Calculated properties

| compound | case | method | remark | result |
|---|---|---|---|---|
| slab model of the tetragonal ZrO2 (112) surface (P42/nmc, free-standing, 8 cation layers) | indexing cell 3.6 Å × 3.6 Å × 5.2 Å, O-to-NH substitution density of 3 per 37 Å² per side | one-shot HSE06 on r²SCAN+rVV10 orbitals and geometries | not checked against measurements; sensitive to the arrangement of H; the k-mesh can miss a band edge | energy from the valence band maximum to the vacuum level (average of both surfaces) 5.29 eV; Eea averaged over the two sides 0.79 eV; calculated band gap (counting any surface states) 4.50 eV |
| Si(100)-(2×1), with one H on each dimer atom, after adsorbing 1.7 HF per nm² | 1.18 nm² cell | HSE06//r²SCAN+rVV10 | a rebuilt layer, which a real surface needn't reach; r2SCAN+rVV10 missed its lab check on level shifts | vacuum potential energy step change from the unmodified surface, relative to the deep-slab potential 0.24 eV |
| CF2 adsorbed on dried amorphous SiO2, with strained, exposed Si and 1.4 free OH per nm² | coverage 0.69 per nm², reacted: its C on 1 O and 1 Si, inserted into a surface bond, and in the surface 1 Si-O bond opened | HSE06-D3//r²SCAN+rVV10 | the same calculation in r2SCAN+rVV10 missed its lab check; one small patch, and a learned potential made the glass; the surface is metastable, as it has a lower form; other products may be lower | reaction energy for chemisorption from the gas, with reaction at the surface (negative = exothermic) -2.85 eV |
| bare Mo(110) surface | C atom (in C5H13O2Si; bonded to 2 H and 2 C) of reacted Si(nPr)(OMe)3 (split into C5H13O2Si (on Mo) and CH3O (on Mo)), adsorbed at a surface density of 0.65 × 10¹⁴ per cm² | r²SCAN ΔSCF on r²SCAN+rVV10 geometries | its lab check passed, but had no case like this; other products may be lower | Fermi-referenced C 1s XPS binding energy calibrated to a single measured peak 285.08 eV |